First-principles data

r²SCAN+SOC run on tetragonal FeCu3 (space group P4/mmm) finished: magneto-crystalline anisotropy energy density K_MCA = 0.47 MJ/m³, magnetocrystalline anisotropy energy = 0.14 meV per magnetic atom